Hg2TeBr3 [P21/c], neutral Li interstitial, 24-atom cell, from the pure elements by HSE06+D3(BJ) (remark: doubtful: it includes the strain energy of another functional's geometry) → E$_f$ -1.64 eV
Ga5P2Sb3 [R3m], (11-20) surface, 4.1 Å film by DFT (r2SCAN) → ionization energy 5.33 eV
Bi$_2$PbO$_6$ [P-31m] by DFT (PBEsol) → G$_{Hill}$ 35.74 GPa, Hill Young's modulus E$_H$ 93.90 GPa, elastic stiffness coefficient c$_{11}$ 176.3 GPa, elastic stiffness coefficient c$_{12}$ 97.02 GPa, elastic stiffness coefficient c$_{13}$ 55.23 GPa, elastic stiffness coefficient c$_{33}$ 79.22 GPa
Al$_3$Cu$_3$NbTa [P4mm], copper-site cobalt (next to 2 Al, 6 Cu, 2 Nb and 2 Ta), 1 of 12 replaced by WC → density of states within about 0.4 eV of the Fermi energy 0.588 states/eV per atom